When the aqueous cleavage of the Ta-O bond of TaO(OH)2-OTaO(OH)2 (a cluster model of Ta2O5) by NH2OH (by its O) (3 further explicit waters, etchant at 1 mol/L, a path on which the metal first binds the new group) is calculated with r2SCAN-D4/SMD//B3LYP-D4 (remark: this method missed its lab check; includes the metal's uptake of water; the metal may hold too few waters; forms with a further bridge, which can be much lower, were left out), the Gibbs free energy of the reactant complex relative to the separated reactants at 25 °C is -64.6 kJ/mol, the free energy of TS1 (Ta–O formation with H transfer) relative to the isolated reactants at 25 °C is -50.3 kJ/mol, the free energy of intermediate 1 (bond not yet cleaved, new ligand other than water bound to the metal) at 25 °C with respect to the separated reactants is -86.2 kJ/mol, the Gibbs free energy change from the isolated reactants to the second transition state (hydrogen transfer) at 25 °C is -72.2 kJ/mol, the relative Gibbs energy ΔG of INT2 (bond uncleaved, incoming non-water group bound to the metal, 25 °C, separated reactants as zero) is -63.0 kJ/mol and the Gibbs energy ΔG of the Ta–O bond-breaking transition state TS3 at 25 °C referenced to infinitely separated reactants is -34.2 kJ/mol.
We ran r2SCAN meta-GGA on C-alloyed polar Pca2₁ Hf0.5Zr0.5O2 with C on 3.12% of cation sites (zero stress, one Zr16Hf15CO64 special quasirandom structure (SQS)) (remark: not checked against measurements) and found that its cell parameter a is 5.266 Å, its unit-cell parameter b is 5.057 Å and its unit-cell parameter c is 5.081 Å.
When monoclinic (P21/c) ZrO2 where Gd and Si occupy 12.5% and 6.25% of the cation sites and compensating vacancies occupy 3.12% of the O sites (zero stress, one Zr26Gd4Si2O62 special quasirandom structure (SQS)) is calculated with r2SCAN+rVV10, the average low-frequency dielectric constant at constant strain is 19.5, the smallest principal component of the clamped static dielectric tensor is 17.2, the intermediate principal static dielectric constant (strain-clamped) is 19.4 and the largest principal static dielectric constant at fixed strain is 21.9.
We ran GGA-PBEsol on anatase-phase TiO2 with 2 Er substituted for Ti and 1 O atom removed in a cell of 16 formula units (relaxed to zero stress, lowest-energy configuration sampled, SG P1, axes as in ideal anatase, a ≤ b) (remark: not checked against measurements; the anatase cell is probably only metastable; functionals disagree on whether it's polar; the cell is polar, so this may be a frozen ferroelectric's response; includes local shifts around the defects) and found that its P_ion (formal charges) is 2.8 μC cm⁻².
We ran transition-state theory with Eckart tunneling on PW6B95-D3(BJ)//ωB97X-D3(BJ) on RhCl(PF3) + SiH2Cl2 → Rh(SiH2Cl)Cl2(PF3) (gas phase, oxidative addition) (remark: the same calculation in ωB97M-V missed its lab check on rates; in ωB97M-V at 300 °C it's limited by collisions, so only an upper bound; needs a change of spin, so may be far slower; overstated, as the saddle lies below the reactants; may be far slower at low pressure) and found that its base-10 logarithm of the bimolecular rate constant in cm³ molecule⁻¹ s⁻¹ for the singlet path at 100 °C in the high-pressure limit is -9.6, its base-10 logarithm of the bimolecular rate constant in cm³ molecule⁻¹ s⁻¹ for the singlet path at 200 °C in the high-pressure limit is -9.5, its base-10 logarithm of the bimolecular rate constant in cm³ molecule⁻¹ s⁻¹ for the singlet path at 300 °C in the high-pressure limit is -9.5 and its base-10 logarithm of the bimolecular rate constant in cm³ molecule⁻¹ s⁻¹ for the singlet path at 400 °C in the high-pressure limit is -9.6.
We ran r2SCAN + transition-state theory with r2SCAN vibrations on a silicon-site vacancy (V_{Si}) in SiY (Cmcm) (remark: this method missed its lab check on diffusion in compounds; a lower path may exist; uses lower magnetic states in which it wasn't relaxed) and found that its log10(D_defect,b / cm² s⁻¹) at 300 °C is -36.8.
When randomly placed interstitial C atoms in Ru (P63/mmc) (12.0 per 100 lattice sites) is calculated with GGA-PBEsol, the d_min(C–C) is 2.62 Å, the shortest C–Ru distance is 1.94 Å and the d_min(Ru–Ru) is 2.51 Å.
We ran transition-state theory on rev-vdW-DF2//r2SCAN+rVV10 on the reaction OH* + BuSH → SBu* + H2O (BuSH = butanethiol) on non-crystalline SiO2 with 4.1 surface OH groups per square nanometer (supercell area 1.45 nm², p_gas = 10 Pa) (remark: this method missed its lab check on sticking probabilities; one patch of a glass that a learned potential made; the slab has a lower form) and found that its activation energy for reaction out of the adsorbed state from the Arrhenius equation at 250 °C is 1.50 eV, its log10 of the rate constant from the adsorbed state in s⁻¹ at 250 °C is -2.5, its log10(k_rev/s⁻¹) at 250 °C is 9.8 and its log10 γ (γ = reaction probability per collision) at 250 °C is -12.5.
We ran HSE06 on r2SCAN geometries on a Ga atom (bonded to 4 O; 2.46 Å from the defect) at an O vacancy (charge 0; the missing O was bonded to 1 In and 2 Ga; nearest metals In at 1.6 Å, Ga at 1.6 Å, Ga at 2.5 Å, Ga at 3.3 Å and Ga at 3.6 Å) in amorphous InGaZnO4 of low density (4.75 g/cm³) (remark: such values missed their lab check; a learned potential made the glass; includes a lasting rearrangement of the glass) and found that its ⁷¹Ga NMR quadrupolar coupling parameter C_Q is 30.7 MHz.
When a Ga atom (bonded to 5 O at 1.89 to 2.01 Å) in Ga2O3 in the amorphous state (quenched structure 1, no defects) is calculated with LAK on r2SCAN geometries (remark: such values missed their lab check; a learned potential made the glass), the ⁷¹Ga NMR quadrupolar coupling parameter C_Q is 11.8 MHz.
When gaseous TaCl(OEt) (name: chloro(ethoxo)tantalum) is calculated with binary-encounter-Bethe (BEB) theory on Hartree-Fock orbitals with an ωB97M-V threshold (remark: not checked against measurements; Hartree-Fock's electronic state may differ from DFT's; a ground state's spin is unsure; spin-contaminated), the maximum total electron ionization cross section σ_max is 14.8 Å² and the peak position of the electron-impact ionization cross section is 72 eV.
We ran GGA-PBEsol on 1L-GeSe in the SnS-type phase (at +4% biaxial strain, in a form with the polar displacement turned along the zigzag axis, on the polar form's lattice) (remark: not checked against measurements) and found that its energy relative to the polar phase is 50.99 meV per 4-atom cell.
We ran CCSD(T)//ωB97X-D3(BJ) on the formation of the BCl⁺/Cl⁻ ion pair in electron collisions with free BCl2 molecules (remark: not checked against measurements) and found that its Eth (thermochemical, 0 K) is 9.76 eV.
When rutile TiO2 with 1 N for O and 1 F for O in 16 formula units (lowest arrangement found, stress-free, space group Fmm2) is calculated with r2SCAN+rVV10 (remark: not checked against measurements), the maximum displacement of fluorine atoms from their ideal sites is 0.01 Å.
We ran PBE0-D3(BJ)//ωB97X-D3(BJ) on the gas-phase reaction e + TeH(NCO) → Te(NCO) + H⁺ + 2e (remark: not checked against measurements) and found that its Eth (thermochemical, 0 K) is 16.14 eV.
When the aqueous cleavage of the Si-N bond of Si(NH2)2F-NHSiH3 (a cluster model of silicon nitride) by HF2⁻ with NH4⁺ (3 further explicit waters, etchant at 1 mol/L, its parts already together, associative path) is calculated with ωB97M-V/SMD//B3LYP-D4 (remark: this method missed its lab check), the Gibbs free energy of the reactant complex relative to the separated reactants at 25 °C is 27.2 kJ/mol, the free energy of the Si–F bond-forming transition state TS1 relative to the isolated reactants at 25 °C is 37.8 kJ/mol, the free-energy difference at 25 °C (first intermediate, an adduct, minus separated reactants) is -23.8 kJ/mol, the Gibbs free energy change from the isolated reactants to the second transition state (hydrogen transfer) at 25 °C is -8.9 kJ/mol, the relative Gibbs energy of the adduct INT2 (25 °C, separated reactants as zero) is -20.4 kJ/mol and the relative Gibbs energy of the third transition state (Si-F bond formation, 25 °C, separated reactants = 0) is -13.9 kJ/mol.
When Mg-doped InAs (F-43m, 5.6×10²⁰ cm⁻³, 3.12% of In sites substituted) (ordered doping with neutral centers, lattice parameters constrained to undoped r2SCAN+rVV10 values, excluding spin-orbit coupling) is calculated with TASK on r2SCAN geometries (remark: the same calculation in HSE06 missed its lab check), the calculated doped-minus-undoped band gap difference using the host-like band edges is 0.087 eV.
When TiO2 in the rutile structure with Al on 2 of the Ti sites and 1 O site left vacant in 8 formula units (lowest-energy configuration found, (110) film epitaxially strained to MoO2, space group P1, ideal rutile axes with a ≤ b, single domain at 0 K and constant strain) is calculated with r2SCAN+rVV10 with PBEsol's Born charges and ε∞ (remark: this method missed its lab check; the cell is polar, so this may be a frozen ferroelectric's response; undoped rutile TiO2 comes out much too soft), the out-of-plane dielectric constant between fields of ±1 MV/cm is 65.4, the out-of-plane ΔP at 1 MV/cm (stiffer polarity) is 4.36 μC cm⁻² and the energy-storage density W at 1 MV/cm normal to the film in the stiffer sense is 2.02 J/cm³.
We ran HSE06 on r2SCAN geometries on a Zn atom (bonded to 4 O; 2.62 Å from the defect) at interstitial H (charge -1; as a hydroxyl; nearest metals Zn at 2.5 Å, Ga at 2.6 Å, Zn at 2.6 Å, Zn at 2.6 Å and In at 2.7 Å) in a-In–Ga–Zn–O with cation ratio In:Ga:Zn = 3:1:2 (remark: such values missed their lab check; a learned potential made the glass; it may ionize in a larger cell; metals trap two of the electrons, and in HSE06 such forms are almost never as stable as charge +1; includes a lasting rearrangement of the glass) and found that its C_Q (e²qQ/h) of ⁶⁷Zn is 17.0 MHz.
When the reaction H* + H* → H2(g) (recombinative desorption) at the two atoms of one dimer (Ge-H and Sn-H) on clean Ge(001)-(2×1) apart from the reaction site (slab model with a 2.56 nm² lateral cell) is calculated with RPBE//r2SCAN+rVV10 (remark: not checked against measurements; the surface rearranged as it relaxed), the reaction energy to the separated products is 0.32 eV, the ΔE_rxn (adsorbed products, before desorption) is 0.34 eV and the ΔE_des of the gaseous product is -0.02 eV.
When PtSn4 (Ccce) (r²SCAN geometry, c < a < b setting) is calculated with r2SCAN with spin–orbit coupling + Boltzmann transport with a constant mean free path (remark: the same calculation in r2SCAN missed its lab check; a component's sign depends on the scattering that is assumed), the ordinary low-field Hall coefficient RH for B ∥ a at 295 K (negative for electrons) is -5.27 ×10⁻¹⁰ m³/C, the ordinary RH (B ∥ b, B → 0, 295 K) is 9.23 ×10⁻¹⁰ m³/C, the ordinary Hall resistivity per unit field ρH/B at 295 K for weak B along c (negative for electron-like conduction) is 6.62 ×10⁻¹⁰ m³/C and the direction-averaged ordinary low-field Hall coefficient RH at 295 K (negative for electrons) is 3.53 ×10⁻¹⁰ m³/C.
When the gas-phase dissociation BuPO3H2⁻ → CH3CH2CH2CH2P(O)OH⁻ + OH (parent molecule: butylphosphonic acid) is calculated with ωB97M-V//ωB97X-D3(BJ) (remark: not checked against measurements; more diffuse functions might bind the anion more; the ion is at best metastable), the 0 K dissociation energy is 2.81 eV.
When V on Si's site in 3C-SiC (F-43m) (charge +1, no free-carrier scattering, 1e20 defects/cm³) is calculated with HSE06 (partly with r2SCAN force constants) + T-matrix and Boltzmann transport (remark: the same calculation in r2SCAN missed its lab check on dopants that give free carriers; the defect's scattering is probably a little low; may not be converged in the phonon mesh; from a small supercell, whose images affect the defect strongly), the phonon thermal conductivity at 300 K with mean free paths limited to 20 nm by boundary scattering is 31.8 W/mK, the phonon thermal conductivity at 300 K with mean free paths limited to 100 nm by boundary scattering is 74.2 W/mK and the phonon thermal conductivity at 300 K with mean free paths limited to 1000 nm by boundary scattering is 145 W/mK.
We ran LAK on r2SCAN geometries on an O atom (bonded to 3 Ga; 3.58 Å from the defect) at interstitial H (charge +1; as a hydroxyl; nearest metals Ga at 2.4 Å, Ga at 2.4 Å, Zn at 2.4 Å, Ga at 2.7 Å and Zn at 2.9 Å) in a-In–Ga–Zn–O with cation ratio In:Ga:Zn = 1:2:1 (remark: such values missed their lab check; a learned potential made the glass) and found that its C_Q(¹⁷O) is 5.41 MHz.
When the reaction Ir(CH2CHCHCH2)Cp(g) + 9 NH3(g) → Ir(s) + 9 HCN(g) + 29/2 H2(g) is calculated with r2SCAN+rVV10//rev-vdW-DF2 (remark: this method missed its lab check, putting depositions too far uphill), the ΔE_elec of reaction is 19.62 eV, the reaction Gibbs energy at 200 °C with all gaseous species at partial pressures of 1 bar is 7.67 eV, the reaction Gibbs energy at 300 °C with all gaseous species at partial pressures of 1 bar is 5.87 eV and the reaction Gibbs energy at 400 °C with all gaseous species at partial pressures of 1 bar is 4.03 eV.
We ran PBE0-D3(BJ) on gaseous Os(CO)4 and found that its d(Os-C), centre to ligand is 1.934 Å, its IAO net atomic charge on the central osmium atom is 0.19 e and its net Bader charge on the Os center is 0.73 e.
When NO/C49-TiSi2(021) (Si-terminated, a < c < b) is calculated with detailed balance with unit sticking on r2SCAN+rVV10//rev-vdW-DF2 (remark: the same calculation in rev-vdW-DF2 missed its lab check on binding energies; the surface itself rearranges), the log10(kd/s⁻¹) for desorption at 200 °C is -11.1, the log10(kd/s⁻¹) for desorption at 300 °C is -6.2 and the log10(kd/s⁻¹) for desorption at 400 °C is -2.8.
When the reaction MoH2Cp2* → MoH2(cyclo[CCHCHCHCH])(Cp)* + H* on Mo/N-terminated β-Mo2N(001) is calculated with optB88-vdW//rev-vdW-DF2 (remark: this method puts whole depositions too far uphill), the ΔE of reaction with adsorbates at infinite separation is -0.23 eV.
We ran r2SCAN with HSE06 band edges on the tantalum interstitial (Ta_{i}) in zinc-blende CdS (F-43m) (at the chemical-potential limit giving the lowest formation energy, Δμ(Ta) = -0.63 eV (elemental reference)) (remark: a lower state may be missing; an unsure finite-size correction; not checked against measurements) and found that its defect formation energy of the +5 charge state for EF at the valence band edge is -1.54 eV, its defect formation energy of the +4 charge state for EF at the valence band edge is -1.11 eV, its defect formation energy of the +3 charge state for EF at the valence band edge is -0.08 eV and its formation energy with the Fermi level at midgap is 3.08 eV.
We ran ωB97M-V/SMD//B3LYP-D4 on Ti–O bond cleavage in Ti(OH)3-OTi(OH)3 (a cluster model of TiO2) by Cl⁻ in aqueous solution (pathway with the entering group first bound to the metal, at 1 M etchant with 3 more explicit waters) (remark: this method missed its lab check; the metal has fewer neighbors than in many solids, so may react far more easily than its film; the metal may hold too few waters; ωB97M-V's barriers on metals are below measured ones; forms with a further bridge, which can be much lower, were left out) and found that its largest free energy barrier at 25 °C measured from the reactants or any preceding minimum is 56.7 kJ/mol and its common logarithm of the transition-state theory (TST) rate per bond per second in 1 molar etchant at 25 °C is 2.9.
We ran r2SCAN-D4//PBE0-D3(BJ) on the gas-phase reaction [Al(nPr)3]2 → 2 Al(nPr)3 and found that its Δ_dissH(298 K) is 90.2 kJ/mol.
We ran r2SCAN+rVV10 on the perovskite phase of BaZrO3 ((001) layer biaxially strained by 0%, I4/mcm space group) (remark: not checked against measurements; its symmetry isn't settled) and found that its elastic strain energy relative to the stress-free state is 0.0 meV per formula unit and its mean of the two in-plane principal stresses (tension taken as positive) is 0.1 GPa.